First-principles data

According to HSE06, As3 Ba2 Li4 P1 (space group #38) has a ΔE_mix vs. I4/mmm Li2BaAs2 and I4/mmm Li2BaP2 of 5.017 meV/atom.